Computed values

| crystal | symmetry | case | method | remark | result | experiment |
|---|---|---|---|---|---|---|
| orthorhombic WP₂ | - | +1.2% uniaxial strain along [100] | LDA | - | longest W–neighbour distance in the first coordination sphere 2.479 Å; average lateral strain -0.274 % | - |
| TiWO₅ | Pmc2₁ | - | HSE06 | - | computed direct band gap 2.232 eV | - |
| TiBrCl | P4/nmm | - | LAK | - | maximum atom-resolved spin moment 1.742 Bohr magnetons | - |
| PbSi₃C₂Ge₂ | Pm | - | PBE | - | density of states N(E) averaged over approximately E_F ± 0.4 eV 0.204 states/eV per atom | - |
| In₃AlO₆ | R3 | +0.8% biaxial strain in the (0001) plane | HSE06@PBE | - | computed band-gap energy 2.97 eV | - |
| Rb₄HCl₃ | P4/mmm | - | PBEsol | - | low-frequency dielectric constant 8.9 | - |
| vacancy-ordered double perovskite Cs₂SnI₆ | - | -2.25% uniaxial strain along [111], other dimensions held | PET-OMat-S (machine-learned potential) | - | strain energy 1.155 meV atom⁻¹; σ (uniaxial, tension positive) -0.354 GPa | - |
| zinc-blende SnGe | - | - | PBEsol | - | volume per atom 28.6 Å3/atom | - |
| TiO | P4₂/mmc | at 10 GPa | PBEsol | - | average electron speed at the Fermi level 2.089 10⁵ m/s | - |
| TaNbN₂ | P3̄m1 | +1.5% shear strain between [1-100] and [0001] | MACE-MPA-0 (machine-learned potential) | - | strain energy 1.201 meV atom⁻¹; shear stress τ 2.371 GPa | - |
| TiO₂ | P4₂/nmc | on the lattice of ZrO2 | PBEsol | - | computed band-gap energy 1.69 eV | unstrained TiO2 (phase not stated): band gap 3.0 eV (bulk) |
| K₂HgZnAs₂ | P6̄m2 | - | PBEsol | - | bulk elastic modulus 32 GPa | - |
| Ge₃Hf₃N₈ | P6̄ | - | PBE | doubtful: it includes the strain energy of another functional's geometry | formation energy per atom -0.62 eV atom⁻¹ | - |
| FeCoNi2 | Pmm2 | +1% uniaxial strain along [001] | MACE-MPA-0 (machine-learned potential) | - | volume per atom 11.3 Å3/atom | - |
| SiGe | Cm | - | GW (G0W0@PBE) | doubtful: the step to a band edge, which was taken from another method's bands, may not hold here | computed band-gap energy 0.80 eV | Si0.5Ge0.5 (alloy, amorphous): optical gap 1.45 eV (film, hydrogenated a-Si,Ge:H, about 50 at.% Ge, glow discharge, Tauc plot) |
| Mg3ZnSe4 | Cm | - | r²SCAN | doubtful: it includes the strain energy of another functional's geometry | formation energy per atom -1.30 eV atom⁻¹ | - |
| FePt₂Ni | P4/mmm | - | LDA | not the ground state | volume per atom 12.9 Å3/atom | - |
| CsTlBrF₂ | Imm2 | -1% uniaxial strain along [001] | PBE | - | volume per atom 29.3 Å3/atom | - |
| HfTiGe2 | Cmmm | +2.25% biaxial strain in the (100) plane | PW91 | - | density of states N(E) averaged over approximately E_F ± 0.2 eV 0.470 states/eV per atom | - |
| LaLuO₃ | P3m1 | +1.5% uniaxial strain along [11-20] | PBEsol | - | average lateral strain -0.642 % | - |
| hexagonal LaCl₃ | - | -1.6% biaxial strain in the (0001) plane | LDA | - | strain energy 2.024 meV atom⁻¹; average of the two in-plane principal stresses (tension taken as positive) -0.812 GPa | - |
| Bi₄S₃Te₃ | C2/m | - | PBE+D3(BJ) | - | volume per atom 30.3 Å3/atom | - |
| barium monoferrite (BaFe2S4) | I4/m | - | CHGNet 0.3.0 (machine-learned potential) | - | volume per atom 21.0 Å3/atom | - |
| InAlPSb | P-4m2 | - | r²SCAN | - | volume per atom 27.3 Å3/atom | - |